Calculated properties

With r2SCAN+rVV10, we obtain for the random-alloy phase of BaAgBi0.233P0.767 [P63/mmc, no. 194] a volume of 27 Å³ per atom.

With r2SCAN meta-GGA, we obtain for As4Mo5 [I4/m, no. 87] a volume of 17 Å³ per atom.

Calculations on the random-alloy phase of Al2.5B1.5C3 [R-3m, no. 166] with r2SCAN meta-GGA (remark: The cell didn't keep the structure that is given, since its atoms moved up to 1.0 Å from their sites, so its values are those of a distorted form) yield a volume of 10 Å³ per atom.

Calculations on CmI3 [R-3] with r2SCAN+rVV10 yield a volume of 44 Å³ per atom.